DFT results

DFT (r2SCAN) predicts that a neutral P interstitial (Pᵢ) in BPSe₄ [I4̄, no. 82] (30-atom host supercell) has a largest shift of a host atom of 1.126 Å. PBEsol+DMFT predicts that Ag₂Cr₃TaS₈ [R3̄m, no. 166] has a largest lasting moment of a d shell in the paramagnet of 3.071 μB and a largest instantaneous moment of a d shell of 3.302 μB. mBEEF predicts that Pb substituting for In in Ca5In [P4/mmm] (1 in 4) has a density of states within about 0.4 eV of the Fermi level of 0.778 states/eV per atom. DFT (r2SCAN) gives neutral interstitial O (Oᵢ) in AgHg₂InS₄ [I4̄2m, no. 121] (vs. pure elements, 32 atoms/cell) a formation energy of -0.27 eV. hybrid DFT (HSE06) predicts that a neutral Ca vacancy in CaZnO2 [Pnma] (32-atom cell) (remark: doubtful: the moment doesn't fit the electron count, so bands are partly filled on this k-mesh) has a calculated widest gap near the Fermi level of 3.197 eV, a calculated gap between filled and empty levels of 0.000 eV, a net spin moment of the cell of 1 μB and a largest spin moment on one atom of 0.274 μB. hybrid DFT (HSE06) gives Y₄Al₂O(100) [I4/mmm, no. 139] (d_slab = 6.8 Å) a density of states within about 0.2 eV of the Fermi level of 0.705 states/eV per atom. DFT (LDA) gives Y₃NiCu₂Al₃(101̄0) [P6̄2m, no. 189] (d_slab = 18.0 Å) a work function of 2.64 eV. MACE-MPA-0 (machine-learned potential) predicts that Ca₂Rh₂Zn [C2/c, no. 15] has a formation energy of -0.47 eV/atom.